Nb8InSb [R-3m], (0001) surface / DFT (r2SCAN) / surface energy σ: 1.71 J m⁻²
(11-20) trigonal AsBeGaTe surface [P3m1] / r2SCAN+rVV10 / surface energy σ: 0.67 J m⁻²
(11-20) rhombohedral Lu2O6Pb3 surface [R-3c] / DFT (r2SCAN) / surface energy σ: 0.34 J m⁻²
(011) δ-GeMn2O4 surface / r2SCAN+U / surface energy σ: 1.16 J m⁻²
(100) tetragonal AlIO25Ta8 surface [I-4] / DFT (r2SCAN) / surface energy σ: 1.01 J m⁻²
Mg4GeP4 [P-43m], (310) surface / DFT (r2SCAN) / surface energy σ: 0.54 J m⁻²
In4GeTe5 [I4/m], (101) surface / r2SCAN+rVV10 / surface energy σ: 0.42 J m⁻²
(11-20) trigonal CuGaP2SSi surface [P31] / r2SCAN+rVV10 (remark: may be polar) / surface energy σ: 1.18 J m⁻²
(210) cubic AlRu2Si surface [Fm-3m] / DFT (r2SCAN) / surface energy σ: 2.64 J m⁻²
(10-14) rhombohedral AsGa3S3 surface [R3m] / DFT (r2SCAN) / surface energy σ: 0.54 J m⁻²
TiNb3Te3I5 [Cm], (201) surface / r2SCAN+rVV10 (remark: may be polar) / surface energy σ: 0.42 J m⁻²
(110) Ga2O4Zn spinel surface / DFT (r2SCAN) / surface energy σ: 1.65 J m⁻²
(211) spinel MnO4Rh2 surface / r2SCAN+U (remark: may be polar) / surface energy σ: 1.76 J m⁻²
(010) monoclinic BeNO2P surface [Cc] / DFT (r2SCAN) / surface energy σ: 1.55 J m⁻²
(001) orthorhombic AcO3Ti surface [Pnma] / DFT (r2SCAN) / surface energy σ: 1.15 J m⁻²
(210) orthorhombic AgCaLaSSe2 surface [Pnma] / DFT (r2SCAN) / surface energy σ: 0.73 J m⁻²
(110) tetragonal AuCuHf2Zr2 surface [P4/mmm] / DFT (r2SCAN) / surface energy σ: 1.93 J m⁻²
(110) monoclinic CaCo2O4 surface [P2/m], nonmagnetic calculation / r2SCAN+rVV10 / surface energy σ: 1.87 J m⁻²
(210) cubic Au2Hg3 surface [P4132] / DFT (r2SCAN) / surface energy σ: 0.19 J m⁻²
(210) cubic Ba3PbSe4 surface [Pm-3m] / r2SCAN+rVV10 / surface energy σ: 0.55 J m⁻²
Li8Sb [P-3m1], (10-10) surface / DFT (r2SCAN) / surface energy σ: 0.55 J m⁻²
(110) monoclinic BeS2Zn surface [Cm] / DFT (r2SCAN) / surface energy σ: 0.68 J m⁻²
(100) triclinic As7B55BeSi7 surface [P1] / r2SCAN+rVV10 / surface energy σ: 2.76 J m⁻²
(01-11) trigonal AuPt2Sb2Sc3Sn surface [P3m1] / DFT (r2SCAN) (remark: may be polar) / surface energy σ: 1.50 J m⁻²